Computed values

DFT-PBE predicts that the (110) surface of zinc-blende CdSe (space group F-43m) (10.9 Å film) has a CBM depth below vacuum of 4.49 eV. When CdSe (wurtzite, P63mc) is measured, the electron affinity is 4.95 eV (300 K).